[PBEsol+DMFT] Ni2Ga2Sn in P-3m1, -3% biaxial strain in the (0001) plane: largest persistent d-electron local moment in the paramagnet = 0.000 μB, maximum instantaneous local moment of a d shell = 0.942 μB, quasiparticle mass enhancement 1/Z = 1.109
[PBEsol+DMFT] NbRh2Al3 in P4/mmm, -2% biaxial strain in the (001) plane: largest persistent d-electron local moment in the paramagnet = 0.097 μB, maximum instantaneous local moment of a d shell = 1.711 μB, quasiparticle mass enhancement 1/Z = 1.093
[PBEsol+DMFT] ordered Mo0.25W0.75 in Immm: largest persistent d-electron local moment in the paramagnet = 0.000 μB, maximum instantaneous local moment of a d shell = 1.714 μB, quasiparticle mass enhancement 1/Z = 1.027
[PBEsol+DMFT] Zr2PdGa in P4/mmm: largest persistent d-electron local moment in the paramagnet = 0.024 μB, maximum instantaneous local moment of a d shell = 0.801 μB, quasiparticle mass enhancement 1/Z = 1.008
[PBEsol+DMFT] NiAlP in F-43m: largest persistent d-electron local moment in the paramagnet = 0.000 μB, maximum instantaneous local moment of a d shell = 0.939 μB, quasiparticle mass enhancement 1/Z = 1.076
[PBEsol+DMFT] Ni2RhAl in P4/mmm: largest persistent d-electron local moment in the paramagnet = 0.207 μB, maximum instantaneous local moment of a d shell = 1.141 μB, quasiparticle mass enhancement 1/Z = 1.671
[PBEsol+DMFT] IrNiSi4 in R-3m: largest persistent d-electron local moment in the paramagnet = 0.000 μB, maximum instantaneous local moment of a d shell = 0.980 μB, quasiparticle mass enhancement 1/Z = 1.021
[PBEsol+DMFT] Cu4Co4Pt2MnNi in I4/mmm: largest persistent d-electron local moment in the paramagnet = 3.712 μB, maximum instantaneous local moment of a d shell = 3.829 μB
[PBEsol+DMFT] BaCu3O4 in Cmmm, +2% biaxial strain in the (010) plane: largest persistent d-electron local moment in the paramagnet = 0.464 μB, maximum instantaneous local moment of a d shell = 0.912 μB, quasiparticle mass enhancement 1/Z = 3.181
[PBEsol+DMFT] FeCo4Pd in P2/m: largest persistent d-electron local moment in the paramagnet = 2.460 μB, maximum instantaneous local moment of a d shell = 2.722 μB
[PBEsol+DMFT] La2CoGaSb in P4/mmm: largest persistent d-electron local moment in the paramagnet = 0.025 μB, maximum instantaneous local moment of a d shell = 1.364 μB, quasiparticle mass enhancement 1/Z = 1.054
[PBEsol+DMFT] NiWSe4 in P2/c: largest persistent d-electron local moment in the paramagnet = 0.126 μB, maximum instantaneous local moment of a d shell = 0.960 μB, quasiparticle mass enhancement 1/Z = 1.122
[PBEsol+DMFT] LaZrPd2Ge2 in P-3m1: largest persistent d-electron local moment in the paramagnet = 0.011 μB, maximum instantaneous local moment of a d shell = 0.787 μB, quasiparticle mass enhancement 1/Z = 1.010
[PBEsol+DMFT] Cr2RhAu5 in I4/mmm: largest persistent d-electron local moment in the paramagnet = 4.364 μB, maximum instantaneous local moment of a d shell = 4.445 μB
[PBEsol+DMFT] HfFe4Pd in F-43m: largest persistent d-electron local moment in the paramagnet = 1.566 μB, maximum instantaneous local moment of a d shell = 2.264 μB, quasiparticle mass enhancement 1/Z = 3.598
[PBEsol+DMFT] Ru3AlNi2 in P3m1: largest persistent d-electron local moment in the paramagnet = 0.179 μB, maximum instantaneous local moment of a d shell = 1.579 μB, quasiparticle mass enhancement 1/Z = 1.432
[PBEsol+DMFT] Ca3NbN3 in Cmcm: largest persistent d-electron local moment in the paramagnet = 0.000 μB, maximum instantaneous local moment of a d shell = 1.544 μB
[PBEsol+DMFT] SrCu2O3 in Pmmn: largest persistent d-electron local moment in the paramagnet = 0.789 μB, maximum instantaneous local moment of a d shell = 0.918 μB
[PBEsol+DMFT] RuPt in I41/amd: largest persistent d-electron local moment in the paramagnet = 0.169 μB, maximum instantaneous local moment of a d shell = 1.607 μB, quasiparticle mass enhancement 1/Z = 1.159
[PBEsol+DMFT] TaFeCoSi in F-43m: largest persistent d-electron local moment in the paramagnet = 0.718 μB, maximum instantaneous local moment of a d shell = 1.768 μB, quasiparticle mass enhancement 1/Z = 2.204
[PBEsol+DMFT] paramontroseite VO2 in Pnma, +1% biaxial strain in the (001) plane: largest persistent d-electron local moment in the paramagnet = 0.719 μB, maximum instantaneous local moment of a d shell = 1.584 μB, quasiparticle mass enhancement 1/Z = 2.148
[PBEsol+DMFT] MoW2Mn6Pt3 in C2/m: largest persistent d-electron local moment in the paramagnet = 1.099 μB, maximum instantaneous local moment of a d shell = 2.279 μB, quasiparticle mass enhancement 1/Z = 2.334
[PBEsol+DMFT] Hf2TiCoV4Ge4 in Amm2, at 10 GPa: largest persistent d-electron local moment in the paramagnet = 0.372 μB, maximum instantaneous local moment of a d shell = 1.830 μB, quasiparticle mass enhancement 1/Z = 1.324
[PBEsol+DMFT] CoMn8 in I4/mmm (remark: not the ground state): largest persistent d-electron local moment in the paramagnet = 0.648 μB, maximum instantaneous local moment of a d shell = 2.123 μB, quasiparticle mass enhancement 1/Z = 1.764